SrSbO2Cl [Cmcm] | r2SCAN+rVV10, without spin-orbit coupling, over all directions | mean electron mass: 0.81 m_e
AuPb3 [I-42m, No. 121] | PBEsol, from the Fermi surface | mean plasma frequency: 3.96 eV
K2SnS3 [P-1, No. 2] | Kwant, on bands from HSE06 with spin-orbit coupling | peak forward tunnelling current: -5.2 log₁₀ of A/cm² | tunnelling resistance at zero bias: 3.19 log₁₀ of Ω cm² | tunnelling current at a reverse bias of 0.3 V: -1.5 log₁₀ of A/cm²
TlY2CuS4 [Cmcm, No. 63] | HSE06 with independent particles | electronic permittivity by independent particles on HSE06's bands: 6.28 | absorption coefficient at 248 nm on HSE06's bands: 73.57 per μm